Calculated properties

When SnAu4Sb in C2/m is calculated with HSE06, the DOS within ~0.2 eV of EF is 0.333 states/eV per atom.
When 4H-gold (initial symmetry P63/mmc) is calculated with r2SCAN, the bulk resistivity at room temperature is 3.2 μΩ cm. When Au (Fm-3m) is measured, the resistivity is 2.3 μΩ cm (bonding wire).